Calculations on Se site substituted by O$_{2}$ in free-standing 2D 1T-HfSe$_{2}$ with r2SCAN+rVV10 (remark: the same atoms are lower as another defect; such values missed their lab check) yield a transition level above valence band (0/-2) of 0.51 eV, a transition level below conduction band (0/-2) of 0.44 eV and a transition level relative to the vacuum level (0/-2) of -5.39 eV.